First-principles data

r2SCAN run on L12 ScIr₃ finished: volume = 15.0 Å³/atom
r2SCAN run on PdScF6 (P-1), (10-1) surface, ending in F over 2 F finished: onset of empty surface states below the bulk CB edge = 0.60 eV, mean in-plane tensile surface stress = 0.7 N/m
r2SCAN run on stillwellite-type calcium borophosphate, (011̄2) slab, top layer BO₂, then O finished: ESS − EV (filled surface states) = 0.68 eV, onset of empty surface states below the bulk CB edge = 0.37 eV, mean in-plane tensile surface stress = -0.1 N/m
HSE06 run on C (Fd-3m), P on C's site next to Si on C's site finished: total magnetic moment in charge state +1 = 0 Bohr magnetons, total magnetic moment in charge state -1 = 0 Bohr magnetons
r2SCAN+rVV10 with HSE06 band edges run on beta-NaFeO2-type lithium indium selenide, V_In (remark: further charges may be stable) finished: unpaired electron number in the q = +3 state = 0.00, unpaired electron number in the q = +2 state = 1, unpaired electron number in the q = +1 state = 0.00, unpaired electron number in the q = -1 state = 0.00, unpaired electron number in the q = -2 state = 1, unpaired electron number in the q = -3 state = 0.00
r2SCAN run on Ti₃AlC (Cmcm), (0 0 1) slab, top layer TiAl, then Ti finished: electron work function = 4.09 eV
HSE06 run on FeS₆F₂ (P1̄), (0 0 1) slab, top layer F, then Fe, from the bulk band edges finished: E_vac − E_CBM = 3.96 eV
r2SCAN run on FeCr₂Se₄ (C2/m), (1 0 0) slab, top layer a half-occupied layer of Fe, then Se, from the bulk band edges finished: ionization potential (IP) = 4.47 eV